* Al5P3BiSb (R3m, #160), +3.6% shear deformation between [1-100] and [0001]: DFT (LDA) density of states within about 0.2 eV of the Fermi level 0.079 states/eV per atom, energy relative to the unstrained cell 2.912 meV/atom, shear stress 1.089 GPa
* Mg2Sc2Pt4B (I4/mmm, #139): MGGAC density of states within about 0.2 eV of the Fermi level 0.414 states/eV per atom
* HfPdGe (P-6m2): DFT (LDA) density of states within about 0.2 eV of the Fermi level 0.375 states/eV per atom, mean Fermi velocity 5.574 10⁵ m/s
* TaFe4Pd (F-43m, #216): r²SCAN+rVV10 density of states within about 0.2 eV of the Fermi level 0.542 states/eV per atom, spin polarisation near the Fermi level -25.31 %, largest spin moment on one atom 2.565 μB
* GdTaSbO (P4/nmm, #129): DFT-PBEsol density of states within about 0.2 eV of the Fermi level 0.560 states/eV per atom, spin polarisation near the Fermi level 11.54 %, largest spin moment on one atom 6.758 μB
* Heusler TaNi2Ga: MS-B86bl density of states within about 0.2 eV of the Fermi level 0.518 states/eV per atom, mean Fermi velocity 3.878 10⁵ m/s
* 2H-tantalum(IV) selenide (P63/mmc, #194), +2.25% shear deformation between [1-100] and [0001]: N12 density of states within about 0.2 eV of the Fermi level 0.807 states/eV per atom
* BaCdPt2Al (I-4m2, #119): DFT-r2SCAN density of states within about 0.2 eV of the Fermi level 0.444 states/eV per atom
* Zn4GaSi (Pmmm), on the lattice of Zn4GaAl: DFT (LDA) density of states within about 0.2 eV of the Fermi level 0.320 states/eV per atom
* LaIr2B2N (I4/mmm, #139), under uniaxial strain of +1.6% in the [001] direction, other dimensions fixed: DFT-PBEsol density of states within about 0.2 eV of the Fermi level 0.204 states/eV per atom, energy relative to the unstrained cell 3.662 meV/atom, uniaxial stress, positive in tension 5.762 GPa
* TaNi5 (F-43m, #216), ε_[111] = +2.4%, uniaxial: DFT-HSE06 density of states within about 0.2 eV of the Fermi level 0.451 states/eV per atom, energy relative to the unstrained cell 4.612 meV/atom, uniaxial stress, positive in tension 6.132 GPa
* PtV2S4Se2 (C2/m, #12): r²SCAN+D3(BJ) density of states within about 0.2 eV of the Fermi level 0.208 states/eV per atom
* V2MoFe (Fm-3m, #225): HSEsol density of states within about 0.2 eV of the Fermi level 0.234 states/eV per atom, shear modulus (Hill average) 134.3 GPa, Young's modulus (Hill average) 344.9 GPa, elastic constant C11 531.8 GPa, elastic constant C12 134.2 GPa, elastic constant C44 102.7 GPa
* V3Ag2 (I4/mmm): DFT-HSE06 density of states within about 0.2 eV of the Fermi level 0.499 states/eV per atom
* Hf2Ge (I4/mcm, #140), -1% biaxial strain parallel to (001): DFT-r2SCAN density of states within about 0.2 eV of the Fermi level 0.352 states/eV per atom, energy relative to the unstrained cell 3.821 meV/atom, mean in-plane stress, positive in tension -3.222 GPa
* Ti3Se2S4 (C2/m, #12), at a pressure of 2 GPa: HSE06+D3(BJ) density of states within about 0.2 eV of the Fermi level 0.067 states/eV per atom